Calculated properties

According to r2SCAN on HSE06 geometries, Ca on Y's site next to N on O's site in cubic Y2O3 (Ia-3) (charge +2, spin 1, on the Y site with 6 O at a mean 2.28 Å, about C1 symmetry) (remark: such values missed their lab check; not corrected for spin contamination) has a ZFS parameter D (spin-spin only) of 37698 MHz and an absolute value of the rhombic ZFS parameter E (spin-spin part) of 261 MHz.
At the HSE06 hybrid DFT level, N(i)-Y(Al) in wurtzite aluminum nitride (P63mc) (charge state +1, total spin 1, approximate point group C1) (remark: such values missed their lab check; not corrected for spin contamination) shows a ZFS parameter D (spin-spin only) of 22568 MHz and an absolute value of the rhombic ZFS parameter E (spin-spin part) of 221 MHz.
At the r2SCAN on HSE06 geometries level, Mg(Si)-Al(Si) in 4H-silicon carbide (S = 1 defect in 4H, Q = -1, occupying Si_h and Si_k, ~Cs symmetry) (remark: such values missed their lab check; not corrected for spin contamination) shows a ZFS parameter D (spin-spin only) of 1884 MHz and an absolute value of the rhombic ZFS parameter E (spin-spin part) of 403 MHz.
At the HSE06 hybrid DFT level, V(Mg)-N(O) in rock-salt magnesium oxide (charge state -1, spin S = 1, roughly C2v local symmetry) (remark: such values missed their lab check; not corrected for spin contamination; values under 150 MHz may be the supercell's) shows a ZFS parameter D (spin-spin only) of 41940 MHz and an absolute value of the rhombic ZFS parameter E (spin-spin part) of 90 MHz.